First-principles data

orthorhombic Ti2MoGe6 in C222, orthorhombic, -0.5% isotropic strain within the (001) plane by TASK => electronic density of states near the Fermi level (within about 0.2 eV) 0.288 states/eV per atom
monoclinic Mg4S2I3Br in Cm, monoclinic by rVV10 => bulk modulus 29 GPa
cubic Zr3TiO in Pm-3m, cubic by DFT (r2SCAN) => formation enthalpy -1.19 eV atom⁻¹
rhombohedral YCr2AlO6 in R3, rhombohedral by DFT (r2SCAN) (remark: doubtful) => mh* (harmonic average over directions) 5.445 m_e
LiLuNiGe in F-43m by LAK => mh* (harmonic average over directions) 0.256 m_e
Ra2SH2 in I4/mmm by DFT-PBEsol => aggregate shear-wave velocity VS 1.565 km/s, Debye temperature from elastic constants 180.7 K
rhombohedral elemental sulfur in R-3, rhombohedral, at a pressure of 4 GPa by AK13 => computed direct band gap 2.651 eV
orthorhombic Ru3RhAl4 in Cmmm, orthorhombic by PET-OMat-S (machine-learned potential) => bulk modulus 193 GPa
RuCoAg2Al6 in P3m1, -2.4% biaxial strain in the (10-10) plane by DFT-PBEsol => V/N 15.3 Å³ per atom
monoclinic Pd2BiSbAs2 in P21, monoclinic by DFT (r2SCAN) => mean Pd-site bond distance (CN = 6) 2.639 angstrom
hexagonal KCdCO3H in P-6m2, hexagonal by DFT (r2SCAN) => computed direct band gap 1.967 eV
TiSn3S4Te4 in C2, +1.5% biaxial strain in the (100) plane, other dimensions held by DFT (r2SCAN) => electronic density of states near the Fermi level (within about 0.4 eV) 0.356 states/eV per atom, strain energy Es 2.514 meV/atom, average in-plane stress (σxx + σyy)/2 (tensile > 0) 0.992 GPa
GaAl2P3 in P3m1, +1.6% uniaxial strain along [0001] by MACE-MPA-0 (machine-learned potential) => strain energy Es 2.393 meV/atom, uniaxial stress (tension positive) 2.308 GPa
rhombohedral Ge6Si3C in R3m, rhombohedral, +1.2% isotropic strain within the (0001) plane by GFN1-xTB (tight binding) => electronic density of states near the Fermi level (within about 0.2 eV) 0.100 states/eV per atom
SrAg4 in I4/mmm, +1.6% biaxial strain in the (100) plane by DFT-PBEsol => V/N 22.3 Å³ per atom
orthorhombic Li2MgI4 in Cmmm, orthorhombic by AM05 => formation enthalpy -1.34 eV atom⁻¹